{"compound": "ordered Cs0.5Na0.5Os2O6", "space_group": "I-4m2, #119", "method": "GGA-PBEsol", "computed band gap E_g [eV]": 0.00}
{"compound": "ordered Ge0.5Si2.5N4", "space_group": "I-4, #82", "method": "HSE06@PBE", "computed band gap E_g [eV]": 5.06}
{"compound": "gamma-CuBr", "method": "GW (G0W0 from PBE)", "computed band gap E_g [eV]": 1.24, "measured": "band gap = 3.08 eV (direct)"}
{"compound": "ordered InP0.5Sb0.5", "space_group": "P3m1, #156", "system": "uniaxial [0001] strain of +0.5%", "method": "B3LYP", "remark": "doubtful: the k-mesh, or the interpolation on it, may be too coarse", "computed band gap E_g [eV]": 0.53}
{"compound": "LiFeOS", "space_group": "P4/nmm, #129", "method": "GGA-PBEsol", "remark": "not the ground state", "computed band gap E_g [eV]": 0.00}
{"compound": "Cu4Pt", "space_group": "R-3m, #166", "system": "+1.5% biaxial strain parallel to (0001), zero out-of-plane strain", "method": "GGA-PBEsol", "computed band gap E_g [eV]": 0.00}
{"compound": "Ti2ZrMoC4", "space_group": "C2/m", "method": "TPSS", "computed band gap E_g [eV]": 0.00}
{"compound": "NbTiS4", "space_group": "R-3m, #166", "method": "r2SCAN meta-GGA", "computed band gap E_g [eV]": 0.00}
{"compound": "cubic BaTiO3", "space_group": "Pm-3m", "method": "GW (G0W0 from PBE)", "computed band gap E_g [eV]": 3.05, "measured": "band gap = 3.41 eV (thermal gap from high-temperature equilibrium conductivity (above 600 C), conductivity minimum vs PO2)"}
{"compound": "AlBNP", "space_group": "P3m1", "system": "-2% biaxial strain in the (0001) plane", "method": "DFT-LDA", "computed band gap E_g [eV]": 0.92}
{"compound": "SnRb2F6", "space_group": "P-3m1, #164", "system": "at the lattice parameters of Rb2GeF6", "method": "HSE06@PBE", "computed band gap E_g [eV]": 7.62}
{"compound": "ordered Ge0.25Si0.75O2", "space_group": "C2, #5", "system": "uniaxial [010] strain of -1.5%", "method": "optB88-vdW", "computed band gap E_g [eV]": 4.77}
{"compound": "Y2GeSiO7", "space_group": "C2/m, #12", "system": "uniaxial [100] strain of -3%", "method": "HSE06@PBE", "computed band gap E_g [eV]": 6.26}
{"compound": "AlB3Sb4", "space_group": "P-43m", "system": "+4.5% shear strain between [001] and [110]", "method": "B3PW91", "remark": "doubtful: the step to a band edge, which was taken from another method's bands, may not hold here", "computed band gap E_g [eV]": 0.63}
{"compound": "WSiC2", "space_group": "P63mc", "system": "+1.5% biaxial strain in the (0001) plane", "method": "GGA-PBE", "computed band gap E_g [eV]": 0.00}
{"compound": "Zn2Hg3CdO6", "space_group": "P3m1, #156", "system": "under 9 GPa", "method": "rSCAN", "computed band gap E_g [eV]": 0.00}